Simulation summary

Q: What does r2SCAN+rVV10 give for LaBi(100) [Fm-3m] on top of Cu(110) [Fm-3m], coincidence cell 4?
A: The work of separation is 1.64 J/m², the shortest distance across is 2.59 Å and the contact potential is -0.790 eV.